## hexagonal ordered Hf2Ge0.5Si0.5C (space group P-6m2)
r²SCAN results
Bader volume averaged over Hf sites: 13.0 Å³
Bader volume averaged over Ge sites: 23.1 Å³
Bader volume averaged over Si sites: 22.4 Å³
Bader volume averaged over C sites: 13.8 Å³

## orthorhombic Br3KNi (space group Pnma)
r2SCAN+U+rVV10 results
Bader volume averaged over K sites: 20.4 Å³
Bader volume averaged over Ni sites: 11.4 Å³
Bader volume averaged over Br sites: 32.7 Å³

## CrZnAl2 (space group P4/mmm)
r²SCAN results
Bader volume averaged over Cr sites: 14.3 Å³
Bader volume averaged over Zn sites: 16.9 Å³
Bader volume averaged over Al sites: 13.3 Å³

## orthorhombic AgGa6Mg5 (space group Immm)
r²SCAN results
Bader volume averaged over Mg sites: 6.5 Å³
Bader volume averaged over Ag sites: 22.6 Å³
Bader volume averaged over Ga sites: 27.0 Å³